First-principles data

r2SCAN on r2SCAN+rVV10 geometries run on clean Ta(110), C atom (bonded to 2 C and N, and to Ta of the surface) of intact adsorbed aniline, coverage 0.81 per nm² finished: ground-state Bader charge of C = 0.17 e, final-state partial charge on C from Bader analysis, including the charge of the core hole = -0.90 e, extra electrons in the adsorbate's Bader volumes with the core hole relative to the ground state (overestimate of charge transfer) = 0.89
r2SCAN on r2SCAN+rVV10 geometries run on clean Co(0001), C atom (bonded to 3 H and C) of intact adsorbed BuOH, coverage 1.19 per nm² (remark: the hole is probably overscreened in this small cell) finished: final-state partial charge on C from Bader analysis, including the charge of the core hole = -1.11 e, extra electrons in the adsorbate's Bader volumes with the core hole relative to the ground state (overestimate of charge transfer) = 0.31
r2SCAN on r2SCAN+rVV10 geometries run on clean Mo(110), C atom (in C14H20HfO; bonded to H and 2 C, and to 2 Mo of the surface; one of 3 alike) of reacted Hf(MeCp)2Me(OMe) (rearranged), coverage 0.65 per nm² (remark: other products may be lower) finished: ground-state Bader charge of C = -0.29 e, final-state partial charge on C from Bader analysis, including the charge of the core hole = -1.21 e, extra electrons in the adsorbate's Bader volumes with the core hole relative to the ground state (overestimate of charge transfer) = 0.81, range of initial-state C 1s core-level shifts among like atoms (max − min) = 0.15 eV
r2SCAN on r2SCAN+rVV10 geometries run on bare GaN (10-10) substrate, C atom (bonded to H and 2 C; one of 4 alike) of intact adsorbed MgCp2, coverage 1.01 per nm² (remark: partly dissociated, with a bond stretched by over 18%) finished: ground-state Bader charge of C = -0.19 e, final-state partial charge on C from Bader analysis, including the charge of the core hole = -1.26 e, extra electrons in the adsorbate's Bader volumes with the core hole relative to the ground state (overestimate of charge transfer) = 0.25, range of initial-state C 1s core-level shifts among like atoms (max − min) = 0.33 eV
r2SCAN on r2SCAN+rVV10 geometries run on bare TiN (100) substrate, C atom (bonded to O and Ru, and to Ti of the surface; one of 2 alike) of intact adsorbed RuCpEt(CO)2, coverage 0.86 per nm² finished: ground-state Bader charge of C = 0.52 e, final-state partial charge on C from Bader analysis, including the charge of the core hole = -0.16 e, extra electrons in the adsorbate's Bader volumes with the core hole relative to the ground state (overestimate of charge transfer) = 0.97, range of initial-state C 1s core-level shifts among like atoms (max − min) = 0.10 eV
r2SCAN on r2SCAN+rVV10 geometries run on amorphous SiO2 with 4.1 OH per nm², C atom (in a molecule with no bond to the surface; bonded to O and 3 C) of intact adsorbed tBuOH, coverage 0.69 per nm² (remark: one small patch, and a learned potential made the glass; the surface is metastable, as it has a lower form) finished: ground-state Bader charge of C = 0.44 e, final-state partial charge on C from Bader analysis, including the charge of the core hole = -0.60 e, extra electrons in the adsorbate's Bader volumes with the core hole relative to the ground state (overestimate of charge transfer) = 0.07
r2SCAN on r2SCAN+rVV10 geometries run on clean p(2×2)-reconstructed Si0.5Ge0.5(100) surface with asymmetric dimers, C atom (in C8H13Pt; bonded to 3 C) of reacted Pt(MeCp)Me3 (split into C8H13Pt (on Ge and Si) and CH3 (on Si)), coverage 0.82 per nm² (remark: one random arrangement of the alloy; other products may be lower; less sure, as electrons probably drifted into a level that the hole pulls down) finished: final-state partial charge on C from Bader analysis, including the charge of the core hole = -1.18 e, extra electrons in the adsorbate's Bader volumes with the core hole relative to the ground state (overestimate of charge transfer) = 0.43
r2SCAN on r2SCAN+rVV10 geometries run on bare 4H-SiC(11-20), C atom (in C2H5S; bonded to 2 H, C and S) of reacted EtSH (split into C2H5S (on Si) and H (on C)), coverage 0.93 per nm² (remark: other products may be lower) finished: ground-state Bader charge of C = -0.09 e, final-state partial charge on C from Bader analysis, including the charge of the core hole = -1.09 e, extra electrons in the adsorbate's Bader volumes with the core hole relative to the ground state (overestimate of charge transfer) = 0.24
r2SCAN on r2SCAN+rVV10 geometries run on hydroxylated α-Al2O3(0001) surface with 15.3 bridging OH groups per nm², C atom (in a molecule with no bond to the surface; bonded to O and 2 C; one of 2 alike) of intact adsorbed 2,2,6,6-tetramethyl-3,5-heptanedione (enol), coverage 0.73 per nm² (remark: less sure, as electrons probably drifted into a level that the hole pulls down) finished: final-state partial charge on C from Bader analysis, including the charge of the core hole = -0.26 e, extra electrons in the adsorbate's Bader volumes with the core hole relative to the ground state (overestimate of charge transfer) = 0.09
r2SCAN on r2SCAN+rVV10 geometries run on bare monoclinic-phase ZrO2 (-111) substrate, C atom (bonded to 2 H, N and C; one of 3 alike) of intact adsorbed Zr(NEtMe)4, coverage 0.75 per nm² finished: ground-state Bader charge of C = 0.39 e, final-state partial charge on C from Bader analysis, including the charge of the core hole = -0.73 e, extra electrons in the adsorbate's Bader volumes with the core hole relative to the ground state (overestimate of charge transfer) = 0.15, range of initial-state C 1s core-level shifts among like atoms (max − min) = 0.13 eV
r2SCAN on r2SCAN+rVV10 geometries run on (111) facet of In2O3 in the bixbyite structure, hydroxylated to 3.4 bridging OH per nm², C atom (in C2H6In; bonded to 3 H and In; C-In 2.17 Å) of the adsorbed product of the step O-H* + InMe3 → O-InMe2* + CH4, coverage 0.56 per nm² (remark: the product may have lower forms) finished: ground-state Bader charge of C = -0.38 e, final-state partial charge on C from Bader analysis, including the charge of the core hole = -1.20 e, extra electrons in the adsorbate's Bader volumes with the core hole relative to the ground state (overestimate of charge transfer) = 0.15
r2SCAN on r2SCAN+rVV10 geometries run on amorphous HfO2 with 6.7 OH groups/nm², C atom (in C9H17N2Zr; bonded to H, 2 C and Zr; one of 5 alike) of the adsorbed product of the step O-H* + ZrCp(NMe2)3 → O-Zr(C5H5)(NMe2)2* + HNMe2, coverage 0.84 per nm² (remark: one small patch, and a learned potential made the glass; the product may have lower forms) finished: ground-state Bader charge of C = -0.16 e, final-state partial charge on C from Bader analysis, including the charge of the core hole = -1.25 e, extra electrons in the adsorbate's Bader volumes with the core hole relative to the ground state (overestimate of charge transfer) = 0.15, range of initial-state C 1s core-level shifts among like atoms (max − min) = 0.09 eV
r2SCAN on r2SCAN+rVV10 geometries run on Ru(0001) with 1 ML of H in fcc sites, C atom (bonded to F, and to 3 Ru of the surface) of intact adsorbed CF, coverage 0.99 per nm² (remark: at best metastable, as a reacted form is lower; a bond of the surface opens) finished: ground-state Bader charge of C = 0.28 e, final-state partial charge on C from Bader analysis, including the charge of the core hole = -0.25 e, extra electrons in the adsorbate's Bader volumes with the core hole relative to the ground state (overestimate of charge transfer) = 1.24
r2SCAN on r2SCAN+rVV10 geometries run on clean Pt(111), C atom (bonded to H and 2 C, and to Pt of the surface) of intact adsorbed acetylacetone (enol), coverage 0.94 per nm² finished: ground-state Bader charge of C = 0.01 e, final-state partial charge on C from Bader analysis, including the charge of the core hole = -1.11 e, extra electrons in the adsorbate's Bader volumes with the core hole relative to the ground state (overestimate of charge transfer) = 0.81
r2SCAN on r2SCAN+rVV10 geometries run on clean Cu(111), C atom (in C5H5; bonded to H and 2 C, and to Cu of the surface; one of 5 alike) of reacted LaCp3 (split into C10H10La (on Cu) and C5H5 (on Cu)), coverage 1.14 per nm² (remark: other products may be lower) finished: ground-state Bader charge of C = -0.12 e, final-state partial charge on C from Bader analysis, including the charge of the core hole = -1.24 e, extra electrons in the adsorbate's Bader volumes with the core hole relative to the ground state (overestimate of charge transfer) = 0.70, range of initial-state C 1s core-level shifts among like atoms (max − min) = 0.19 eV
r2SCAN on r2SCAN+rVV10 geometries run on clean Pd(111), C atom (bonded to H and 2 C, and to Pd of the surface) of intact adsorbed hexafluoroacetylacetone (enol), coverage 0.95 per nm² finished: ground-state Bader charge of C = -0.04 e, final-state partial charge on C from Bader analysis, including the charge of the core hole = -1.15 e, extra electrons in the adsorbate's Bader volumes with the core hole relative to the ground state (overestimate of charge transfer) = 0.82
r2SCAN on r2SCAN+rVV10 geometries run on bare Ni(111), C atom (in C2H5Zn; bonded to 3 H and C) of the adsorbed product of the step ZnEt2 → ZnEt* + Et*, coverage 1.20 per nm² (remark: the product may have lower forms) finished: ground-state Bader charge of C = 0.01 e
r2SCAN on r2SCAN+rVV10 geometries run on clean (100) facet of the cubic polymorph of TaN (distorted structure), C atom (bonded to 2 C and 2 Co) of intact adsorbed dicobalt hexacarbonyl tert-butylacetylene, coverage 0.65 per nm² (remark: the thin slab distorts; the surface is metastable, as it has a lower form; a lower magnetic state wasn't used; partly dissociated, with a bond stretched by over 18%) finished: ground-state Bader charge of C = -0.27 e, final-state partial charge on C from Bader analysis, including the charge of the core hole = -1.21 e, extra electrons in the adsorbate's Bader volumes with the core hole relative to the ground state (overestimate of charge transfer) = 0.81
r2SCAN on r2SCAN+rVV10 geometries run on hydroxylated h-La2O3(0001) with 10.0 OH nm⁻², C atom (in C2H6AlO; bonded to 2 H, C and Al) of the adsorbed product of the step O-AlEt2* + H2O → O-AlEt(OH)* + C2H6 (earlier: AlEt3 monomer binds at O-H and loses Et as C2H6), coverage 0.83 per nm² (remark: one of several forms of this termination; the surface is metastable, as it has a lower form; the product may have lower forms) finished: ground-state Bader charge of C = -0.59 e
r2SCAN on r2SCAN+rVV10 geometries run on NH2/NH-terminated β-Si3N4(0001) with 6.0 NH2 nm⁻² and 6.0 NH nm⁻², C atom (in a molecule with no bond to the surface; bonded to O and Co; one of 6 alike) of intact adsorbed dicobalt hexacarbonyl tert-butylacetylene, coverage 0.67 per nm² finished: ground-state Bader charge of C = 1.00 e, range of initial-state C 1s core-level shifts among like atoms (max − min) = 0.31 eV
r²SCAN run on tungstenite (WS2) (space group P63/mmc), substitutional carbon on the sulfur site complexed with substitutional molybdenum on the tungsten site, 2H polytype, at the measured lattice, charge 0, atom: C with 1 Mo at 2.02 Å, 2 W at 2.02 Å and 1 S at 2.61 Å, part of the defect finished: ground-state Bader charge of C = -0.94 e
r2SCAN on r2SCAN+rVV10 geometries run on bare GaAs (110) substrate, C atom (bonded to 2 H, C and Al; one of 2 alike) of intact adsorbed AlEt3, coverage 0.74 per nm² (remark: partly dissociated, with a bond stretched by over 18%) finished: ground-state Bader charge of C = -0.66 e, final-state partial charge on C from Bader analysis, including the charge of the core hole = -1.33 e, extra electrons in the adsorbate's Bader volumes with the core hole relative to the ground state (overestimate of charge transfer) = 0.19
r2SCAN on r2SCAN+rVV10 geometries run on clean Rh(111), C atom (bonded to 3 H and N; one of 3 alike) of intact adsorbed AlH3(NMe3), coverage 1.01 per nm² (remark: partly dissociated, with a bond stretched by over 18%) finished: ground-state Bader charge of C = 0.22 e
r2SCAN on r2SCAN+rVV10 geometries run on bare Si(111), with adatoms and rest atoms (2×2), C atom (bonded to 3 H and C) of intact adsorbed EtSH, coverage 0.65 per nm² (remark: the real surface's full reconstruction is left out; at best metastable, as a reacted form is lower) finished: ground-state Bader charge of C = -0.01 e, final-state partial charge on C from Bader analysis, including the charge of the core hole = -1.11 e, extra electrons in the adsorbate's Bader volumes with the core hole relative to the ground state (overestimate of charge transfer) = 0.16